At the r2SCAN+rVV10 level, a (211)-oriented surface of Sn2Os8Nb3Sc3 (Pm-3m, No. 221) shows a surface energy of 3.0 J/m². According to r2SCAN meta-GGA, As2O5Te (C2/c) has a density of 4.17 g/cm³, an energy above competing phases of 36 meV/atom and a cohesive energy of 3.93 eV/atom. At the r2SCAN meta-GGA level, Cd6Cs4S9 (P1, No. 1) shows a density of 4.36 g/cm³ and a cohesive energy of 2.86 eV/atom. According to r2SCAN meta-GGA, Sn3ZnY5 (P63/mcm, No. 193) has a computed band gap of 0.0 eV. At the r2SCAN meta-GGA level, a neutral O vacancy in AgMg6AlSn8B16O48 (R-3, No. 148) (oxygen-rich environment) shows a formation energy of 4.1 eV. At the r2SCANh level, W7VAlCa7Sr16O48 (P1, No. 1) shows a volume of 14 Å³ per atom. According to r2SCAN meta-GGA, Ti11Hf35Bi2O96 (Cm, No. 8) has a net magnetic moment of 0.0 μB per atom. At the r2SCAN meta-GGA level, Hf2BN (R3m, No. 160) shows a density of 12.74 g/cm³, an energy above competing phases of 56 meV/atom, a cohesive energy of 7.28 eV/atom and a states at Fermi level of 0.41 per eV per atom. At the r2SCAN+rVV10 level, ordered BaGe1.5Si0.5 (Pnma, No. 62) shows an energy above competing phases of 11 meV/atom and a cohesive energy of 4.16 eV/atom. According to r2SCAN meta-GGA, ReCaO4 (I41/amd, No. 141) has a net magnetic moment of 0.0 μB per atom. At the r2SCAN meta-GGA level, a (001)-oriented surface of Al2Ga2CuSb3Te2 (I-4m2, No. 119) shows a surface energy of 0.3 J/m². At the r2SCAN+D4 level, β-V2O5 (P21/m) shows a shear modulus of 44 GPa and a Young's modulus of 106 GPa. According to r2SCAN meta-GGA, the O self-interstitial in Sc3O (P-3m1, No. 164) has a binding energy of one added O atom of 6.29 eV, a volume that one added O atom takes up of -4.3 Å³ and a change of the cell's net moment with one O atom added of 0.00 μB. At the r2SCAN meta-GGA level, the (011) surface of RbMoSbO6 (Ima2) (another cut) (remark: perhaps lowered by a distortion) shows a surface energy of 0.7 J/m². At the HSE06+D3 level, InCsBr3 (P21/c, No. 14) shows a formation energy of -1.4 eV per atom. At the r2SCAN+rVV10 level, interstitial Cu in Mg2Hf3Se8 (P213) (remark: may include the filling of a band) shows a binding energy of one added Cu atom of -0.69 eV. According to r2SCAN+D4, Y6Tb4Te15 (C2/m, No. 12) (remark: 4f moments left out) has a net magnetic moment of 0.0 μB per atom. At the HSE06 hybrid DFT level, Al8V7O28B (P1, No. 1) (remark: the magnetic order is undecided) shows a largest atomic moment of 0.73 μB, a magnetisation of 0.14 T and a lead of parallel spins over the best other order of 0.0 meV per magnetic atom. According to r2SCAN+rVV10, Re2MgCu2Cl12 (P2, No. 3) has a shear modulus of 9 GPa and a Young's modulus of 23 GPa. At the r2SCAN meta-GGA level, GaCa (I41/amd, No. 141) shows a formation energy of -0.5 eV per atom. According to r2SCAN meta-GGA, a (101)-oriented surface of orthorhombic ScLaO3 (Pnma, No. 62) has a surface energy of 1.4 J/m². Experimentally, Mn3B4 (Immm) has a formation enthalpy of -236.4 kJ/mol (orthorhombic, 298 K). According to r2SCAN meta-GGA, Mn3B4 (Immm) has a formation energy of -0.4 eV per atom. According to r2SCAN meta-GGA, a (023)-oriented surface of RuMg2La (Cmcm, No. 63) has a surface energy of 0.8 J/m². At the rev-vdW-DF2 level, Bi4SnPo7 (P-3m1, No. 164) shows a volume of 37 Å³ per atom.